tetragonal CdZn₂STe₂ [#119], +1.5% uniaxial strain along [001] by r2SCAN => volume 27.4 Å³ per atom
cubic TaRh₇ [#225] by rev-vdW-DF2 => volume 14.1 Å³ per atom
trigonal Ta₂NbSiC₄ [#156] by r2SCAN => volume 13.2 Å³ per atom
GaMoO4F [P4/nmm], at 12 GPa by LDA => volume 11.7 Å³ per atom
TaVGe [I4/mmm] by MACE-MPA-0 (machine-learned potential) => volume 15.3 Å³ per atom
tetragonal LaAgN [#129] by r2SCAN => volume 18.7 Å³ per atom
tetragonal Ti₄GaSi [#97] by MACE-MPA-0 (machine-learned potential) => volume 15.9 Å³ per atom
orthorhombic Pd₃Cu₂Ge [#65] by PBEsol => volume 13.4 Å³ per atom